## monoclinic HfO2(010) between TiN(001) electrodes with 7.5 more O per nm², Hf atom (bonded to 7 O at 2.01 to 2.23 Å; 3.4 Å from the defect's centre; 3.7 Å into the monoclinic HfO2(010) from the electrode's outer plane) at La on Hf's site (3.0 Å into the monoclinic HfO2(010) from the electrode's outer plane) in a stack
PBEsol ΔSCF on r2SCAN geometries results
remark: atoms' shifts narrowly missed their lab check; one small model of the interface; includes a wider rearrangement of the stack; the frozen core made Hf's shifts 21% too large in test molecules
Hf 4f binding energy shift with respect to the same atom without the defect: -0.70 eV
Hf 4f binding-energy shift excluding final-state screening, vs. the same atom with no defect: -0.74 eV
core-hole screening contribution to the Hf 4f shift with respect to the same atom in the absence of the defect: 0.04 eV

## hafnium(IV) silicate (I4₁/amd, #141), Al at the Si position (AlSi), charge -1, atom: Hf with 8 O at 2.13 to 2.29 Å, 3.0 Å from the defect
PBEsol ΔSCF on r2SCAN geometries results
remark: such values missed their lab check, which had only other elements; the frozen core may make Hf's shifts 10 to 20% too large
Hf 4f binding energy shift with respect to the pristine bulk: -0.49 eV

## monolayer MoS₂ capped with amorphous HfO₂, Hf atom (bonded to 6 O at 2.05 to 2.23 Å; 2.4 Å from the defect's centre; 5.5 Å into the amorphous HfO2 from the interface) at an O vacancy (charge +2; 6.1 Å into the amorphous HfO2 from the interface) in a stack
r2SCAN ΔSCF on HSE06+D3(BJ) geometries results
remark: atoms' shifts narrowly missed their lab check; one small model of the interface; includes a wider rearrangement of the stack; the frozen core made Hf's shifts 21% too large in test molecules
Hf 4f binding energy shift with respect to the same atom without the defect: 0.75 eV

## monoclinic hafnium(IV) oxide, F at the O position complexed with an interstitial H atom (F_O–Hᵢ), charge -2, on the O site with 4 Hf at 2.14 to 2.25 Å, atom: Hf with 1 H at 2.02 Å, 6 O at 2.06 to 2.33 Å and 1 F at 2.31 Å, 2.0 Å from the defect
HSE06 ΔSCF on r2SCAN geometries results
remark: such values missed their lab check, which had only other elements; the frozen core may make Hf's shifts 10 to 20% too large
Hf 4f binding energy shift with respect to the pristine bulk: -1.52 eV

## Mo(110)/m-HfO₂(010)/Mo(110) (+5.6 O/nm²), Hf atom (bonded to 6 O at 2.04 to 2.31 Å; 2.7 Å into the monoclinic HfO2(010) from the electrode's outer plane) in a stack
LAK ΔSCF on r2SCAN geometries results
remark: atoms' shifts narrowly missed their lab check; one small model of the interface; a final state screened by an electron from the metal, up to 1 eV under the poorly screened one; the shift's zero is unsure by a few tenths of an eV; the frozen core made Hf's shifts 21% too large in test molecules
core-level shift (CLS) of Hf 4f from its mean binding energy in (010)-oriented monoclinic HfO₂ between 3 and 5.5 Å from the metal: -0.75 eV

## Al-doped HfO₂/SiO₂ gate stack on Si(001), Hf atom (bonded to 7 O at 2.02 to 2.44 Å; 1.8 Å into the amorphous HfO2 from the SiO2/HfO2 interface nearest the channel's lower face) in a stack
HSE06 ΔSCF results
remark: atoms' shifts narrowly missed their lab check; one small model of the interface; a final state kept from drawing electrons into an empty level; the frozen core made Hf's shifts 21% too large in test molecules
Hf 4f XPS peak shift towards higher binding energy from the average position inside the amorphous HfO₂: 0.40 eV

## HfO₂ film on the Si(001) substrate, Hf atom (bonded to 6 O at 1.98 to 2.17 Å; 2.2 Å into the amorphous HfO2 from the interface) in a stack
PBEsol ΔSCF on HSE06 geometries results
remark: atoms' shifts narrowly missed their lab check; one small model of the interface; the frozen core made Hf's shifts 21% too large in test molecules
Hf 4f XPS peak shift towards higher binding energy from the average position inside the amorphous HfO₂: -0.20 eV
initial-state shift ΔEB of the Hf 4f level relative to its mean in the interior of the amorphous HfO₂: -0.11 eV
final-state term of ΔEB(Hf 4f) relative to the mean line inside the a-HfO₂: -0.09 eV

## ordered Hf₀.₅Zr₀.₅O₂ (Pc, #7), Ga at the Hf position complexed with N at the O position (GaHf–NO), polar orthorhombic phase, Hf and Zr in alternate (001) planes, charge -2, on the O site with 2 Hf at 2.12 to 2.24 Å and 2 Zr at 2.15 to 2.26 Å, atom: Hf with 6 O at 2.04 to 2.30 Å and 1 N at 2.19 Å, 2.2 Å from the defect
r2SCAN ΔSCF results
remark: such values missed their lab check, which had only other elements; the frozen core may make Hf's shifts 10 to 20% too large
Hf 4f binding energy shift with respect to the pristine bulk: -0.74 eV
initial-state contribution to the Hf 4f core-level shift relative to the perfect crystal: -0.67 eV
final-state relaxation contribution to the Hf 4f BE shift from the perfect-lattice value: -0.07 eV

## indium gallium zinc oxide (P2/m, #10), Hf at the In position complexed with Li at the Zn position (HfIn–LiZn), Ga and Zn ordered in rows, charge 0, on the In site with 6 O at 2.17 to 2.23 Å, atom: Hf with 7 O at 2.03 to 2.35 Å, part of the defect
HSE06 ΔSCF on r2SCAN geometries results
remark: such values missed their lab check, which had only other elements; the frozen core may make Hf's shifts 10 to 20% too large
Hf 4f BE shift referenced to the hafnium-on-gallium defect with charge +1: -0.12 eV

## amorphous HfO2 on amorphous Al2O3, Hf atom (bonded to 6 O at 2.08 to 2.76 Å and 1 Al at 3.09 Å; 2.1 Å from the defect's centre; 0.4 Å into the amorphous HfO2 from the interface) at an O vacancy (charge -2; 0.5 Å into the amorphous Al2O3 from the interface) in a stack
HSE06 ΔSCF results
remark: atoms' shifts narrowly missed their lab check; one small model of the interface; the frozen core made Hf's shifts 21% too large in test molecules
Hf 4f binding energy shift relative to the average inside the defect-free amorphous HfO₂: -1.48 eV

## monoclinic HfO2(010) between Pt(111) electrodes, Hf atom (bonded to 7 O at 2.06 to 2.29 Å; 5.1 Å into the monoclinic HfO2(010) from the electrode's outer plane) in a stack
PBEsol ΔSCF on r2SCAN geometries results
remark: atoms' shifts narrowly missed their lab check; one small model of the interface; the shift's zero is unsure by a few tenths of an eV; the frozen core made Hf's shifts 21% too large in test molecules
core-level shift (CLS) of Hf 4f from its mean binding energy in (010)-oriented monoclinic HfO₂ between 3 and 5.5 Å from the metal: 0.27 eV
initial-state Hf 4f CLS vs. the mean line in m-HfO₂(010) 3–5.5 Å from the metal: 0.33 eV
screening part of the Hf 4f CLS vs. the mean line in m-HfO₂(010) at 3–5.5 Å from the metal: -0.06 eV

## Hf₀.₅Zr₀.₅O₂ (orthorhombic, (100) orientation) on SiO₂ (amorphous), Hf atom (bonded to 6 O at 2.10 to 2.34 Å and 1 Si at 2.83 Å; 1.9 Å from the defect's centre; 1.3 Å into the orthorhombic Hf0.5Zr0.5O2 from the interface) at an O vacancy (charge -1; spin moment 1 μB; 0.3 Å into the orthorhombic Hf0.5Zr0.5O2 from the interface) in a stack
PBEsol ΔSCF on HSE06 geometries results
remark: atoms' shifts narrowly missed their lab check; one small model of the interface; the alloy is an ordered stand-in; the mean of any spin-split line; the frozen core made Hf's shifts 21% too large in test molecules
Hf 4f binding energy shift with respect to the same atom without the defect: -1.05 eV

## quartz (silicon(IV) oxide) (P3₂21, #154), F at the O position complexed with Hf at the Si position (FO–HfSi), charge -1, atom: Hf with 3 O at 1.95 to 2.00 Å and 1 F at 1.97 Å, part of the defect
r2SCAN ΔSCF results
remark: such values missed their lab check, which had only other elements; the frozen core may make Hf's shifts 10 to 20% too large
Hf 4f BE shift referenced to the hafnium-on-silicon defect with charge 0: -1.55 eV
initial-state Hf 4f binding-energy shift with respect to the Hf_Si defect with charge 0: -1.30 eV
final-state contribution to the Hf 4f core-level shift relative to Hf on the Si site in charge state 0: -0.25 eV

## a-HfO₂ on a-In₂O₃, Hf atom (bonded to 6 O at 1.94 to 2.49 Å; 3.0 Å from the defect's centre; 0.6 Å into the amorphous HfO2 from the interface) at an O vacancy with added 2 H (charge +4; 2.1 Å into the amorphous In2O3 from the interface) in a stack
r2SCAN ΔSCF on HSE06 geometries results
remark: atoms' shifts narrowly missed their lab check; one small model of the interface; the passivant doesn't stay bonded at the defect; the frozen core made Hf's shifts 21% too large in test molecules
Hf 4f binding energy shift relative to the average inside the defect-free amorphous HfO₂: 0.87 eV

## Ga-terminated GaAs(001)/HfO₂ heterostructure, Hf atom (bonded to 6 O at 2.02 to 2.19 Å; 6.1 Å into the amorphous HfO2 from the interface) in a stack
HSE06 ΔSCF results
remark: atoms' shifts narrowly missed their lab check; one small model of the interface; the frozen core made Hf's shifts 21% too large in test molecules
Hf 4f XPS peak shift towards higher binding energy from the average position inside the amorphous HfO₂: -0.05 eV

## a-HfO₂ on a-InGa₃Zn₂O₈, Hf atom (bonded to 7 O at 2.02 to 2.64 Å; 0.8 Å into the amorphous HfO2 from the interface) in a stack
PBEsol ΔSCF on HSE06 geometries results
remark: atoms' shifts narrowly missed their lab check; one small model of the interface; the frozen core made Hf's shifts 21% too large in test molecules
Hf 4f XPS peak shift towards higher binding energy from the average position inside the amorphous HfO₂: 0.02 eV
initial-state shift ΔEB of the Hf 4f level relative to its mean in the interior of the amorphous HfO₂: 0.05 eV
final-state term of ΔEB(Hf 4f) relative to the mean line inside the a-HfO₂: -0.03 eV